Calculations on NaVOH3 (space group P-1) (on the lattice of NaNbOH3) with r2SCAN yield a net spin moment of 0.17 μB/atom.
Calculations on Hf2ZrSiO8 (space group I-4m2) (-1.5% biaxial strain in the (001) plane) with PBEsol yield an a of 6.622 Å, a lattice parameter c of 6.449 Å, a ρ of 7.096 g/cm³, a nearest-neighbor distance averaged over all atoms of 1.833 Å, a d_min(O–first shell) of 1.653 Å and an out-of-plane strain normal to (001) of 1.046 %.